[MACE-MPA-0 (machine-learned potential)] ordered Na0.5Li0.5Si in No. 44, at 1.5 GPa (remark: doubtful: it relaxed to a cell whose proportions differ from the given one's by over 8%): V/N = 22.3 Å^3/atom
[SCAN] Zr3TiZn8 in R3m, +2.25% uniaxial strain along [0001]: DOS near E_F (about ±0.4 eV) = 0.966 states/eV per atom
[PET-OMat-S (machine-learned potential)] B2 N1 P1 in No. 160: lowest ω_opt(Γ) (< 0 if imaginary) = 293.5 cm^-1
[DFT-PBEsol] Ag2SiO3 in P21/m, on the lattice of Ag2CO3 (remark: without LO-TO splitting): highest optical phonon frequency at Γ = 1109 cm^-1
[revPBE] Br6 Cs2 Cu1 Sc1 in No. 123: computed energy gap = 0.00 eV
[PBE0@PBE] Li8 O6 Sn1 in No. 148: computed energy gap = 6.55 eV
[rigid-ion Morse (force field)] Sr2ZrSnO6 in P4/m, +1% biaxial strain in the (001) plane: V/N = 14.0 Å^3/atom
[rVV10] ordered Sn0.5Ge0.5S in No. 31: formation energy = -0.52 eV per atom
[DFT-r2SCAN] K2SbNbO6 in P4/mmm, -1.6% biaxial strain in the (001) plane: computed energy gap = 1.42 eV
[PET-OMat-S (machine-learned potential)] TlGaBi2 in P3m1: Voigt–Reuss–Hill shear modulus = 13.04 GPa, aggregate Young's modulus Y (VRH) = 34.16 GPa, elastic stiffness coefficient c11 = 47.37 GPa, elastic stiffness coefficient c12 = 22.75 GPa, elastic stiffness coefficient c13 = 17.64 GPa, elastic stiffness coefficient c33 = 58.39 GPa
[DFT (LDA)] GeSi2N4 in Pm, -2% uniaxial strain along [010]: computed direct gap E_g,dir = 3.921 eV
[DFT-r2SCAN] Fe1 Mn1 Ni3 Pt3 in No. 115, -1.5% biaxial strain in the (001) plane: V/N = 12.9 Å^3/atom